Computed values

When tetragonal Pr2O2Te (space group I4/mmm) is calculated with PBEsol+SOC, the magnetic moment is 0.78 μ_B/atom.
We ran PBEsol on triclinic FePt3Cu4 (space group P-1) and found that its magnetic moment is 0.39 μ_B/atom.
We ran HSE06 on tetragonal CaPdMnGe2(100) surface (space group I-4m2) (4.1 Å film) and found that its magnetic moment is 0.87 μ_B/atom.
When a thin film exposing the (11-20) face of CuFeSb (about 8 Å thick, with Au for the outermost Cu) is calculated with r2SCAN, the magnetic moment is 0.94 μ_B/atom.
We ran r2SCAN0 on rhombohedral Ca6CoNiMn2O12 (space group R32) (remark: not the ground state) and found that its magnetic moment is 0.50 μ_B/atom.
We ran r2SCAN+rVV10 on the (100) surface of MnAu2Ag6 (space group C2/m) (11.7 Å film) and found that its magnetic moment is 0.48 μ_B/atom.
When a thin film exposing the (101) face of Mn3N2 (about 11 Å thick, with Cd for the outermost Mn) is calculated with r2SCAN, the magnetic moment is 1.32 μ_B/atom.
We ran PBEsol on the (110) surface of Fe4IrAl5 (space group P4/mmm) (6.1 Å film) and found that its magnetic moment is 0.64 μ_B/atom.
When a thin film exposing the (110) face of IrCoAl2 (about 10 Å thick) is calculated with PBEsol, the magnetic moment is 0.00 μ_B/atom.
We ran r2SCAN+rVV10 on tetragonal CoPt2Ni(100) surface (space group I4/mmm) (3.8 Å film) and found that its magnetic moment is 1.04 μ_B/atom.
We ran PBEsol on Fe6CoGe (space group C2/m) and found that its magnetic moment is 1.86 μ_B/atom.
When tetragonal Co2NiAg(100) surface (space group I4/mmm) (3.6 Å film) is calculated with r2SCAN, the magnetic moment is 1.21 μ_B/atom.